DFT results

Formula, Space group, Case, Theory, Result
potassium indium sulfide KInS2, I-42d, "(110) face, 7.6 Å thick film", HSE06@PBE, ionisation energy 5.78 eV
cobalt nickel tin sulfide Co2NiSn2S2, C2/m, -, GGA-PBEsol, ρ 7.469 g/cm3; average nearest-neighbor distance 2.291 Å; lattice parameter along the a axis 9.165 Å; b lattice parameter 5.322 Å; c lattice constant 5.336 Å; cell angle beta (conventional cell) 125.2 degrees
ordered NaBr0.75Cl0.25, Pm-3m, "tellurium substituting for bromine (TeBr), x_Te = 16.7%", r2SCAN+rVV10, total magnetization of the cell 1 μB; maximum atom-resolved spin moment 0.441 μB
Y2PCl3, P4/mmm, "neutral chlorine vacancy (VCl) (4-fold site), 24-atom simulation cell, with respect to the elemental phases", SevenNet-0 (machine-learned potential), E_f 4.28 eV